formula; symmetry; system; functional; remark; result
magnesium copper silver iodide MgCuAgI4; I-4; -; HSE06; -; "shear modulus (Hill average) 6.79 GPa; Young's modulus (Hill average) 17.60 GPa; energy of mixing from MgCu2I4 and MgAg2I4 in the I-42m structure 0.036 meV/atom; Poisson's ratio (Hill average) 0.296; longitudinal speed of sound in a polycrystal 2.260 km/s; transverse speed of sound in a polycrystal 1.216 km/s"
niobium telluride Nb5Te4; I4/m; I at the Te position, substitution level 1/12; r²SCAN; doubtful: the average over energy may be far from the value at the Fermi level itself, and can even change the other way; density of states within about 0.4 eV of the Fermi level 0.431 states/eV per atom
Pt7Ag4 intermetallic; C2/m; -; r2SCAN+SOC; doubtful: it includes the strain energy of another functional's geometry; energy of formation -0.02 eV/atom
(010) M-terbium tantalate surface; -; 10.9 Å thick; PBEsol; -; surface energy 1.40 J/m2
Zr2VSe6; -; Br substituting for Se in a sheet, 1 in 24; PBEsol; doubtful; net spin moment of the cell 5.388 μB
(11-20) LaHfSbO6 surface; P312; 10.8 Å thick; HSEsol; -; electron affinity 3.48 eV
Sc8P3S4O; R-3m; -; r2SCAN+SOC; -; density of states within about 0.4 eV of the Fermi level 0.395 states/eV per atom
tin bismuth telluride Sn4BiTe5; I4/m; (110) facet, 21.1 Å thick; BEEF-vdW; -; work function 3.94 eV